Computed values

r²SCAN predicts that the (110) surface of ZrMnAl in Cmcm has a surface energy of 1.75 J/m2.

r2SCAN+D4 predicts that a (0001)-oriented surface of WTaSe4 in P-3m1, No. 164 has a surface energy of 0.16 J/m2.

r²SCAN gives a (02-21)-oriented surface of L11 CuNi a surface energy of 2.11 J/m2.

r²SCAN predicts that a (11-2)-oriented surface of WSnKCs4O3F9 in Pm, No. 6 has a surface energy of 0.25 J/m2.

r²SCAN gives the (10-14) surface of CaSi(BO3)2 in R-3 a surface energy of 0.76 J/m2.

GGA-PBEsol gives a (0001)-oriented surface of Ti4Pt2N3 in P-3m1, No. 164 a surface energy of 1.28 J/m2.

r2SCAN+rVV10 gives a (010)-oriented surface of ordered AlAs0.2P0.8 in Cmc2_1, No. 36 a surface energy of 1.01 J/m2.

GGA-PBEsol gives a (111)-oriented surface of inverse perovskite InLa3N a surface energy of 1.09 J/m2.

r2SCAN+rVV10 predicts that a (100)-oriented surface of ordered TlIn0.5Al0.5P2 in I-4, No. 82 has a surface energy of 0.74 J/m2.

r²SCAN gives a (111)-oriented surface of CdMg11Sb6N18 in P1, No. 1 (remark: may be polar) a surface energy of 1.62 J/m2.

r2SCAN+rVV10 predicts that a (310)-oriented surface of SnS in P2_13, No. 198 has a surface energy of 0.44 J/m2.

r²SCAN predicts that the (210) surface of TaB in Pnma has a surface energy of 3.26 J/m2.

GGA-PBEsol gives the (010) surface of Li3Ta8Ir8Al3Sn5 in Pmm2 a surface energy of 2.50 J/m2.

r²SCAN gives the (011) surface of Na4Li3Ag2Mg3Te8 in P1 a surface energy of 0.28 J/m2.

r²SCAN gives a (112)-oriented surface of Cu2ZrSi2 in I4/mmm, No. 139 a surface energy of 1.37 J/m2.

r2SCAN+rVV10 predicts that the (1-10) surface of RbKPbSnBr2Cl4 in P-1 has a surface energy of 0.23 J/m2.

r²SCAN gives a (11-3)-oriented surface of Ti8CaO6 in P2/m, No. 10 a surface energy of 1.28 J/m2.

r²SCAN gives a (31-1)-oriented surface of ScBO3 in C2/c, No. 15 a surface energy of 0.83 J/m2.

r²SCAN predicts that a (22-41)-oriented surface of ordered Ta0.25Nb0.75N in P-6, No. 174 has a surface energy of 2.77 J/m2.

r²SCAN gives the (211) surface of CaYAl in P63/mmc a surface energy of 0.91 J/m2.

r2SCAN+rVV10 predicts that a (100)-oriented surface of HgAg2SI2 in Cmc2_1, No. 36 has a surface energy of 0.23 J/m2.

r²SCAN gives a (10-11)-oriented surface of AuTaTiN in P6_3mc, No. 186 a surface energy of 1.92 J/m2.

r2SCAN+U+rVV10 gives a (11-1)-oriented surface of Ga2CuO4 in P2_1/m, No. 11 a surface energy of 1.50 J/m2.

r2SCAN+U gives the (210) surface of Cu3Ti2Ta2O12 in Pn-3 (remark: may be polar) a surface energy of 1.48 J/m2.